Compound, Symmetry, System, Functional, Remark, Result, measured
tetragonal FeRh4, I4/mmm, -, HSEsol, not the ground state, calculated band gap 0.0 eV, -
PbSnPo2, R-3m, -, HSE, -, energy of formation -0.2 eV per atom, -
tetragonal BeCu2SiSe4, I-42m, -, r²SCAN, -, lattice constant a 5.314 Å; lattice constant c 11.17 Å, -
monoclinic Al6PAs3Sb2, Pm, "tin at the aluminum position (Sn_{Al}) (site 2 of 6), doped with 4.17% tin", GGA-PBEsol, -, calculated widest gap near the Fermi level 0.694 eV; calculated gap between filled and empty levels 0.000 eV, -
(001) tetragonal ZnAs2 surface, P4_32_12, 4.8 Å thick film, HSEsol, -, calculated band gap 1.9 eV, bulk ZnAs2 (P21/c): band gap 0.9 eV (298 K)
Fe2AgS3, -, "(001)-cut slab, around 11 Å in thickness", GGA-PBEsol, -, density of states within about 0.2 eV of the Fermi level 0.725 states/eV per atom; spin polarisation near the Fermi level -5.17 %; largest spin moment on one atom 2.180 μB, -
Os2AlInO8, P-1, -, MACE-MPA-0 (machine-learned potential), -, volume 11 Å³ per atom, -
Cs2PdI2Cl4, I4/mmm, "(100) surface, 12.1 Å film", PET-OMat-S (machine-learned potential), -, surface energy 0.1 J/m², -
(110) monoclinic Rb2NbF2Br4 surface, C2/m, 5.9 Å thick film, GGA-PBEsol, "doubtful: a missing or small moment may come from starting with too little spin, or none", calculated band gap 0.0 eV, -
Mo2CoNi, I4/mmm, "(100) surface, 3.7 Å film", PBEsol+SOC, -, work function 4.5 eV, -
rhombohedral Hf3TiSe8, R-3m, "nanosheet, number of layers: 1", r²SCAN+D3(BJ), -, electron affinity 5.2 eV, -
rhombohedral KLa2TaO6, R3, "titanium at the tantalum position (Ti_{Ta}), sublattice concentration 1/4", r²SCAN+D3(BJ)-ATM, -, net spin moment of the cell 1 μB; largest spin moment on one atom 0.288 μB, -
triclinic LaTiO3, P-1, "neutral lanthanum self-interstitial (La_{i}), 30 atoms/cell", r²SCAN+SOC, -, density of states within about 0.4 eV of the Fermi level 0.337 states/eV per atom, -
trigonal TiHf2C2N, P3m1, "selenium at the carbon position (Se_{C}) (next to 3 Hf and 3 Ti), sublattice concentration 1/8", HSE, -, density of states within about 0.4 eV of the Fermi level 0.218 states/eV per atom, -
monoclinic BaCa4Te3Se2, Cm, -, r²SCAN+SOC, -, calculated band gap 1.8 eV, -
(010) monoclinic ThTlTe2Br surface, P2_1/m, 8.9 Å thick film, N12-SX, -, ionization potential 5.5 eV, -
cubic FrSrF3, Pm-3m, "neutral krypton interstitial (Kr_{i}), relative to the pure elements, supercell of 35 atoms", r²SCAN, -, defect formation energy 2.0 eV, -
trigonal CsVS2O8, P-3, "neutral cesium self-interstitial (Cs_{i}), 36 atoms/cell", HSE, -, calculated gap between filled and empty levels 0.134 eV; net spin moment of the cell 7 μB; largest spin moment on one atom 1.902 μB, -
hexagonal CaAg6Ga4, P-6m2, -, r²SCAN, -, density of states within about 0.4 eV of the Fermi level 0.343 states/eV per atom, -
TiNb2Mn3, P4/mmm, "(110) surface, 4.2 Å film", GGA-PBEsol, -, density of states within about 0.2 eV of the Fermi level 1.376 states/eV per atom; largest spin moment on one atom 1.714 μB, -
monoclinic MgZn2Se2Te, Cm, -, MS0, doubtful: it includes the strain energy of another functional's geometry, energy of formation -0.8 eV per atom, -
hexagonal GdNiAl, P-62m, -, r²SCAN, -, net moment 2.5 μB per atom, -
trigonal Zr3SSe5, P31m, "nanosheet, N = 2 layers", DFT-LDA, -, ionization potential 5.9 eV, -
Mn2ClI5, Amm2, -, rev-vdW-DF2, -, volume 32 Å³ per atom, -